First-principles data

optB88-vdW predicts that strontium magnesium tetrafluoride (space group #88) (remark: doubtful: it includes the strain energy of another functional's geometry) has a heat of formation of -4.05 eV per atom.